Computed values

r2SCAN meta-GGA predicts that PtZnSb (F4̄3m) has an energy of the cheapest swap of two unlike atoms of 0.83 eV. r2SCAN meta-GGA predicts that La₂Si₃ (P1̄) (remark: another defect is cheaper) has an energy of the cheapest swap of two unlike atoms of 2.45 eV. r2SCAN meta-GGA predicts that Cu₄ZrTe₄ (I4̄2m) (remark: another defect is cheaper) has an energy of the cheapest swap of two unlike atoms of 2.27 eV. r2SCAN meta-GGA gives Fe₅In₃Ge₂ (Cmcm) an energy of the cheapest swap of two unlike atoms of 0.42 eV. r²SCAN+rVV10 gives InSbSe (Pm) (elements: metals) an energy of the cheapest swap of two unlike atoms of 1.96 eV. r2SCAN meta-GGA gives ZrMnPt₆ (P4/mmm) an energy of the cheapest swap of two unlike atoms of 0.30 eV. r2SCAN meta-GGA gives Ni₃Sn (P6₃/mmc) an energy of the cheapest swap of two unlike atoms of 1.92 eV. r2SCAN meta-GGA gives ScMnGe₂ (Pbam) an energy of the cheapest swap of two unlike atoms of 1.75 eV. r2SCAN meta-GGA predicts that Y₂PdAs₂ (P6₃mc) (remark: another defect is cheaper) has an energy of the cheapest swap of two unlike atoms of 2.97 eV. r2SCAN meta-GGA predicts that FeZn₆ (Fm3̄m) has an energy of the cheapest swap of two unlike atoms of 1.19 eV. r2SCAN meta-GGA predicts that LaLuO2 (R-3m) has an energy of the cheapest swap of two unlike atoms of 2.26 eV. r2SCAN meta-GGA gives Li₂Ni₃Zn₄ (P3̄m1) an energy of the cheapest swap of two unlike atoms of 0.14 eV. r2SCAN meta-GGA predicts that kesterite Cu₂BeSnSe₄ has an energy of the cheapest swap of two unlike atoms of 0.38 eV. r2SCAN meta-GGA gives lautite (CuAsS) (Pnma) an energy of the cheapest swap of two unlike atoms of 1.96 eV. r2SCAN meta-GGA predicts that Ti₃AlC₂ (P6₃/mmc) has an energy of the cheapest swap of two unlike atoms of 3.17 eV. r2SCAN meta-GGA predicts that Ba2Rh2Sn (C2/c) has an energy of the cheapest swap of two unlike atoms of 1.35 eV. r2SCAN meta-GGA gives NiPb (P63/mmc) an energy of the cheapest swap of two unlike atoms of 3.07 eV. HSE06 hybrid DFT predicts that K₂Zn₃O₄ (C2/c) has an energy of the cheapest swap of two unlike atoms of 2.23 eV. r²SCAN+rVV10 predicts that Sc₂SnTe (Cmcm) (elements: metals) has an energy of the cheapest swap of two unlike atoms of 0.84 eV. r²SCAN+rVV10 predicts that CuGaTeSe (I2₁2₁2₁) has an energy of the cheapest swap of two unlike atoms of 0.85 eV. r2SCAN meta-GGA predicts that zinc-blende Sn₀.₅Ge₀.₅ has an energy of the cheapest swap of two unlike atoms of 0.16 eV. r2SCAN meta-GGA gives Fe3Ir5 (Cmmm) an energy of the cheapest swap of two unlike atoms of -0.13 eV. r²SCAN+rVV10 predicts that Ag₂CdSiSe₃S (Cm) has an energy of the cheapest swap of two unlike atoms of 0.16 eV. r2SCAN meta-GGA predicts that CaZn₁₁ (I4₁/amd) has an energy of the cheapest swap of two unlike atoms of 3.42 eV. r2SCAN meta-GGA predicts that B20 NiSi (P2₁3) has an energy of the cheapest swap of two unlike atoms of 1.59 eV. r2SCAN meta-GGA predicts that Mg2Al7 (P-31m) has an energy of the cheapest swap of two unlike atoms of -0.03 eV. r²SCAN+rVV10 predicts that ordered GeTe₀.₇₅Se₀.₂₅ (R3m) has an energy of the cheapest swap of two unlike atoms of 1.23 eV. r2SCAN meta-GGA gives Cu₂ZnSiSeS₃ (P1) (elements: metals) an energy of the cheapest swap of two unlike atoms of 0.26 eV. DFT-LDA predicts that ZrZn₃ (P6₃/mmc) (elements: metals) has an energy of the cheapest swap of two unlike atoms of 2.58 eV. r2SCAN meta-GGA predicts that Nb₂CuSi₂ (P4/mbm) (elements: metals) has an energy of the cheapest swap of two unlike atoms of 0.07 eV. r2SCAN meta-GGA predicts that Nd₅AgTe₄ (I4/m) (elements: metals) has an energy of the cheapest swap of two unlike atoms of 0.29 eV. r²SCAN+rVV10 gives LiSbTe₂ (R3̄m) (elements: metals) an energy of the cheapest swap of two unlike atoms of 0.34 eV.